Task: estimate the RPBE result for Ta/Co(0001) (single adatom).
Answer: nearest Co neighbor distance in the transition-state geometry of the most favorable hop 2.24 Å, hTS of the easiest hop (zero at the clean surface's outermost atom) 1.73 Å, net Bader charge at the saddle point of the lowest-energy hopping path 0.66 e and absolute value of the Hirshfeld-projected spin moment on the adatom, easiest-hop TS 0.84 μ_B